Calculated properties

PBE0 run on potassium sodium palladium selenide KNaPdSe2 in Cmc2_1, Ag_Pd, 1 in every 6 substituted finished: calculated gap between filled and empty levels = 1.469 eV, net spin moment of the cell = 1 μB, largest spin moment on one atom = 0.187 μB
HISS run on stannite copper cadmium germanium selenide, Sn_Se, 1 in every 16 substituted finished: calculated gap between filled and empty levels = 0.000 eV
hybrid DFT (HSE06) run on Ta2Nb4As3P3 in C2, Ge_P (next to 3 Nb and 3 Ta), 1 in every 9 substituted finished: calculated gap between filled and empty levels = 0.000 eV
r²SCAN0 run on PBr5 (phosphorus(V) bromide) in Pbcm, V_P^×, 48-atom supercell finished: calculated gap between filled and empty levels = 1.751 eV, net spin moment of the cell = 1 μB, largest spin moment on one atom = 0.314 μB
DD-r²SCANH run on Ag2Cr2O7 (disilver dichromate) in P-1, Pb_Ag (5-fold site), 1 in every 8 substituted finished: calculated gap between filled and empty levels = 1.912 eV, net spin moment of the cell = 1 μB, largest spin moment on one atom = 0.871 μB
DFT (r2SCAN) run on Ga7As6Sb in Cm, V_As^× (site 6 of 6), 42-atom supercell finished: calculated gap between filled and empty levels = 0.000 eV
rVV10 run on InGa2TeSe2 in P1, Br_Se (site 4 of 4), 1 in every 12 substituted finished: calculated gap between filled and empty levels = 0.000 eV
hybrid DFT (HSE06) run on ordered K0.5Na0.5MgP in P4mm, Te_P (site 2 of 2), 1 in every 8 substituted finished: calculated gap between filled and empty levels = 0.000 eV